DFT results

## gallium zinc oxide (amorphous, 1 Ga per 1 Zn), O atom (neighbours Ga at 1.82 Å (which has 4 O), Zn at 1.89 Å (3 O), Ga at 1.89 Å (4 O); 2.89 Å from the defect) at an O vacancy (charge +2; the missing O was bonded to 2 Ga and 2 Zn; nearest metals Ga at 1.9 Å, Zn at 2.2 Å, Zn at 2.3 Å, Ga at 3.3 Å and Zn at 3.6 Å)
LAK with a full core hole on r2SCAN geometries results
remark: such values missed their lab check; a learned potential made the glass; includes a lasting rearrangement of the glass
shift of the onset of the O K-edge absorption (relative to the same atom without the defect): -0.11 eV
shift of the centroid of the O K-edge absorption (relative to the same atom without the defect): -0.23 eV

## amorphous indium gallium zinc oxide with an atomic ratio of In:Ga:Zn = 1:4:1, O atom (of a hydroxyl; neighbours Ga at 1.93 Å (which has 4 O), Ga at 1.98 Å (5 O); H at 1.003 Å; 1.0 Å from the defect) at interstitial H (charge +1; as a hydroxyl; nearest metals Ga at 2.3 Å, Ga at 2.4 Å, Ga at 2.7 Å, Ga at 3.0 Å and Ga at 3.0 Å)
r2SCAN with a full core hole results
remark: such values missed their lab check; a learned potential made the glass
shift of the onset of the O K-edge absorption (relative to the same atom without the defect): 1.56 eV
shift of the centroid of the O K-edge absorption (relative to the same atom without the defect): 0.86 eV

## indium gallium oxide (amorphous, 1 In per 5 Ga), O atom (neighbours Ga at 1.86 Å (which has 4 O), Ga at 1.93 Å (5 O), In at 2.06 Å (5 O); 3.76 Å from the defect) at an O vacancy (charge 0; the missing O was bonded to 3 Ga; nearest metals Ga at 1.5 Å, Ga at 1.6 Å, Ga at 2.3 Å, In at 3.5 Å and Ga at 3.7 Å)
LAK with a full core hole on r2SCAN geometries results
remark: such values missed their lab check; a learned potential made the glass
shift of the onset of the O K-edge absorption (relative to the same atom without the defect): -0.27 eV
shift of the centroid of the O K-edge absorption (relative to the same atom without the defect): 0.10 eV

## amorphous indium gallium zinc oxide with an atomic ratio of In:Ga:Zn = 5:1:3, O atom (of a hydroxyl; neighbours In at 2.18 Å (which has 5 O), In at 2.20 Å (6 O), Zn at 2.38 Å (5 O); H at 0.998 Å; 1.0 Å from the defect) at interstitial H (charge +1; as a hydroxyl; nearest metals Zn at 2.4 Å, Ga at 2.4 Å, In at 2.4 Å, In at 2.5 Å and Zn at 2.6 Å)
r2SCAN with half a core hole results
remark: such values missed their lab check; a learned potential made the glass
shift of the onset of the O K-edge absorption (relative to the same atom without the defect): 1.99 eV
shift of the centroid of the O K-edge absorption (relative to the same atom without the defect): 1.36 eV

## amorphous indium gallium zinc oxide with an atomic ratio of In:Ga:Zn = 1:3:6, O atom (neighbours Ga at 1.90 Å (which has 4 O), Zn at 2.02 Å (4 O), In at 2.10 Å (5 O), Zn at 2.41 Å (5 O); 2.47 Å from the defect) at an O vacancy (charge 0; the missing O was bonded to 1 In, 1 Ga and 2 Zn; nearest metals Zn at 1.6 Å, Zn at 1.7 Å, In at 2.2 Å, Ga at 2.4 Å and Zn at 2.8 Å)
r2SCAN with a full core hole results
remark: such values missed their lab check; a learned potential made the glass
shift of the onset of the O K-edge absorption (relative to the same atom without the defect): -0.25 eV
shift of the centroid of the O K-edge absorption (relative to the same atom without the defect): -0.15 eV

## amorphous indium gallium zinc oxide with an atomic ratio of In:Ga:Zn = 4:2:3, O atom (neighbours Zn at 1.96 Å (which has 3 O), Zn at 2.00 Å (4 O), In at 2.16 Å (5 O), In at 2.20 Å (4 O); 2.58 Å from the defect) at an O vacancy (charge 0; the missing O was bonded to 2 In and 1 Zn; nearest metals In at 1.8 Å, Zn at 2.0 Å, In at 2.1 Å, In at 3.5 Å and Ga at 3.5 Å)
r2SCAN with half a core hole results
remark: such values missed their lab check; a learned potential made the glass
shift of the onset of the O K-edge absorption (relative to the same atom without the defect): 0.11 eV
shift of the centroid of the O K-edge absorption (relative to the same atom without the defect): -0.16 eV

## amorphous indium gallium zinc oxide with an atomic ratio of In:Ga:Zn = 10:1:1, O atom (neighbours In at 2.13 Å (which has 4 O), In at 2.21 Å (5 O), In at 2.38 Å (6 O), In at 2.40 Å (5 O); 2.5 Å from the defect) at an O vacancy (charge +2; the missing O was bonded to 4 In; nearest metals In at 2.3 Å, In at 2.5 Å, In at 2.5 Å, In at 3.1 Å and In at 3.6 Å)
r2SCAN with half a core hole results
remark: such values missed their lab check; a learned potential made the glass
shift of the onset of the O K-edge absorption (relative to the same atom without the defect): -0.11 eV
shift of the centroid of the O K-edge absorption (relative to the same atom without the defect): -0.44 eV

## amorphous In-Ga-Zn oxide (In:Ga:Zn = 2:2:1), O atom (of a hydroxyl; neighbours Zn at 1.99 Å (which has 4 O), In at 2.15 Å (6 O); H at 0.986 Å; 0.99 Å from the defect) at interstitial H (charge +1; as a hydroxyl; nearest metals Zn at 2.3 Å, Zn at 2.5 Å, In at 2.7 Å, Ga at 2.9 Å and Ga at 3.0 Å)
LAK with a full core hole on r2SCAN geometries results
remark: such values missed their lab check; a learned potential made the glass; includes a lasting rearrangement of the glass
shift of the onset of the O K-edge absorption (relative to the same atom without the defect): 1.34 eV
shift of the centroid of the O K-edge absorption (relative to the same atom without the defect): 1.09 eV

## indium zinc oxide (amorphous, 1 In per 5 Zn), O atom (of a hydroxyl; neighbours Zn at 2.04 Å (which has 4 O), Zn at 2.13 Å (4 O), Zn at 2.17 Å (5 O); H at 0.975 Å; 0.97 Å from the defect) at interstitial H (charge +1; as a hydroxyl; nearest metals Zn at 2.4 Å, Zn at 2.4 Å, Zn at 2.5 Å, Zn at 2.8 Å and Zn at 2.8 Å)
LAK with a full core hole on r2SCAN geometries results
remark: such values missed their lab check; a learned potential made the glass
shift of the onset of the O K-edge absorption (relative to the same atom without the defect): 2.00 eV
shift of the centroid of the O K-edge absorption (relative to the same atom without the defect): 0.63 eV

## gallium zinc oxide (amorphous, 2 Ga per 1 Zn), O atom (neighbours Ga at 1.97 Å (which has 4 O), Zn at 1.97 Å (4 O), Zn at 2.10 Å (4 O), Zn at 2.11 Å (4 O); 3.89 Å from the defect) at an O vacancy (charge 0; the missing O was bonded to 3 Ga; nearest metals Ga at 1.6 Å, Ga at 1.7 Å, Zn at 3.4 Å, Zn at 3.4 Å and Ga at 3.5 Å)
LAK with a full core hole on r2SCAN geometries results
remark: such values missed their lab check; a learned potential made the glass; includes a lasting rearrangement of the glass
shift of the onset of the O K-edge absorption (relative to the same atom without the defect): -0.08 eV
shift of the centroid of the O K-edge absorption (relative to the same atom without the defect): -0.34 eV

## amorphous indium gallium zinc oxide with an atomic ratio of In:Ga:Zn = 2:3:1, O atom (neighbours Ga at 1.90 Å (which has 3 O), In at 2.15 Å (6 O), In at 2.20 Å (5 O); 3.25 Å from the defect) at an O vacancy (charge 0; the missing O was bonded to 2 Ga and 1 Zn; nearest metals Ga at 1.6 Å, Ga at 1.7 Å, Zn at 2.7 Å, Ga at 3.4 Å and Zn at 3.5 Å)
LAK with a full core hole on r2SCAN geometries results
remark: such values missed their lab check; a learned potential made the glass
shift of the onset of the O K-edge absorption (relative to the same atom without the defect): -0.31 eV
shift of the centroid of the O K-edge absorption (relative to the same atom without the defect): 0.06 eV

## indium zinc oxide (amorphous, 1 In per 3 Zn), O atom (of a hydroxyl; neighbours Zn at 1.97 Å (which has 4 O), Zn at 2.07 Å (4 O), In at 2.27 Å (5 O); H at 0.969 Å; 0.97 Å from the defect) at interstitial H (charge +1; as a hydroxyl; nearest metals Zn at 2.4 Å, Zn at 2.5 Å, Zn at 2.7 Å, In at 2.8 Å and Zn at 3.0 Å)
r2SCAN with a full core hole results
remark: such values missed their lab check; a learned potential made the glass
shift of the onset of the O K-edge absorption (relative to the same atom without the defect): 1.70 eV
shift of the centroid of the O K-edge absorption (relative to the same atom without the defect): 0.98 eV

## a-InGaZnO4 (cooling rate 3 K/ps), O atom (neighbours Ga at 1.95 Å (which has 4 O), Ga at 2.00 Å (4 O), In at 2.07 Å (4 O), Zn at 2.11 Å (5 O); 2.44 Å from the defect) at an O vacancy (charge +2; the missing O was bonded to 2 In, 1 Ga and 1 Zn; nearest metals Zn at 2.0 Å, In at 2.4 Å, Ga at 2.6 Å, In at 2.8 Å and Zn at 3.2 Å)
LAK with a full core hole on r2SCAN geometries results
remark: such values missed their lab check; a learned potential made the glass
shift of the onset of the O K-edge absorption (relative to the same atom without the defect): 0.64 eV
shift of the centroid of the O K-edge absorption (relative to the same atom without the defect): -0.04 eV

## amorphous indium gallium zinc oxide with an atomic ratio of In:Ga:Zn = 3:1:1, O atom (neighbours Ga at 1.94 Å (which has 4 O), Zn at 2.06 Å (4 O), In at 2.20 Å (5 O), In at 2.40 Å (5 O); 2.63 Å from the defect) at an O vacancy (charge +2; the missing O was bonded to 3 In; nearest metals In at 2.2 Å, In at 2.5 Å, In at 3.1 Å, Ga at 3.5 Å and In at 3.5 Å)
r2SCAN with a full core hole results
remark: such values missed their lab check; a learned potential made the glass
shift of the onset of the O K-edge absorption (relative to the same atom without the defect): -0.32 eV
shift of the centroid of the O K-edge absorption (relative to the same atom without the defect): -0.12 eV

## gallium zinc oxide (amorphous, 5 Ga per 1 Zn), O atom (neighbours Ga at 1.91 Å (which has 5 O), Ga at 1.92 Å (5 O), Zn at 2.02 Å (5 O); 2.94 Å from the defect) at an O vacancy (charge 0; the missing O was bonded to 2 Ga and 2 Zn; nearest metals Ga at 1.5 Å, Ga at 1.7 Å, Zn at 2.5 Å, Zn at 2.6 Å and Ga at 3.3 Å)
r2SCAN with a full core hole results
remark: such values missed their lab check; a learned potential made the glass
shift of the onset of the O K-edge absorption (relative to the same atom without the defect): -0.54 eV
shift of the centroid of the O K-edge absorption (relative to the same atom without the defect): 0.14 eV

## amorphous Ga-Zn oxide (Ga:Zn = 1:5), O atom (neighbours Ga at 1.88 Å (which has 4 O), Zn at 1.96 Å (4 O), Zn at 2.09 Å (4 O), Zn at 2.18 Å (4 O); 2.66 Å from the defect) at an O vacancy (charge +2; the missing O was bonded to 1 Ga and 2 Zn; nearest metals Zn at 2.3 Å, Zn at 2.6 Å, Zn at 2.7 Å, Zn at 2.7 Å and Ga at 3.1 Å)
LAK with a full core hole on r2SCAN geometries results
remark: such values missed their lab check; a learned potential made the glass; includes a lasting rearrangement of the glass
shift of the onset of the O K-edge absorption (relative to the same atom without the defect): -0.22 eV
shift of the centroid of the O K-edge absorption (relative to the same atom without the defect): 0.24 eV